Q: What does vdW-DF-C09 give for RhNi<sub>4</sub> [I4/mmm, no. 139]?
A: The DOS within ~0.2 eV of E<sub>F</sub> is 1.633 states/eV per atom, the spin polarization near the Fermi level is -52.38 % and the largest single-site spin moment (m<sub>max</sub>) is 0.664 μB.